Calculated properties

crystal; symmetry; system; functional; remark; result; observed
monoclinic ordered Ga0.75Al0.25Sb; Cm, #8; -; GGA-PBE; -; "lattice constant a 14.57 Å; lattice constant b 4.402 Å; lattice constant c 7.610 Å; density 4.996 g/cm³; mean distance to the nearest neighbour 2.691 Å; β of the conventional cell 100.1 °"; -
Mg2CdZnO4; Pm; neutral O vacancy (next to 1 Cd, 1 Mg and 2 Zn), 32-atom cell; GGA-PBE; -; "mean outward shift of the defect site's first shell of neighbours -0.069 Å; largest shift of a host atom 0.460 Å"; -
Ga4AsSb3; R3m; Si substituting for As, 1 in 4; PBE+D3(BJ); doubtful; density of states within about 0.4 eV of the Fermi level 0.123 states/eV per atom; -
orthorhombic TaV (100); Cmmm, #65; 4.8 Å film; MACE-MPA-0 (machine-learned potential); -; surface energy 2.5 J/m²; -
orthorhombic MgZn2SeTe2 (010); Imm2, #44; 6.4 Å film; GGA-PBE; doubtful: it includes the strain energy of another functional's geometry; surface energy 0.3 J/m²; -
α-MnTe; -; neutral Te_i defect, 36-atom cell, Mn-rich; PET-OMat-S (machine-learned potential); doubtful: it relaxed to a cell whose proportions differ from the given one's by over 8%; defect formation energy 3.5 eV; -
monoclinic BiSbTe3; C2/m, #12; two-dimensional crystal, 1 layer; PET-MAD-S 1.6+D3(BJ) (machine-learned potential); -; cleavage energy 0.3 J/m²; -
LiH; I4/mmm; Pb substituting for Li, under -1% of biaxial strain in the (001) plane, 1 in 27; GGA-PBEsol; -; "lattice constant a 2.781 Å; lattice constant c 4.230 Å; mean distance from the doped site to its 6 nearest neighbours 2.313 Å; change in volume per atom 6.243 %"; -
cubic Al4P3N; P-43m, #215; C_P defect, 1 in 12; MACE-MPA-0 (machine-learned potential); -; substitution energy 1.4 eV; -
cubic Hf3SnC4; P-43m, #215; -; GLLB-SC; -; hole mass (harmonic mean over directions) 1.197 m_e; -
wurtzite GaP (11-20); P6_3mc, #186; 9.7 Å film; MS2; doubtful: it includes the strain energy of another functional's geometry; surface energy 0.8 J/m²; GaP (zinc-blende, F-43m): surface energy = 1.9 J/m² ((110) face)
monoclinic ZrTiGe2Si2; C2, #5; -; DFT-LDA; -; density of states within about 0.2 eV of the Fermi level 0.365 states/eV per atom; -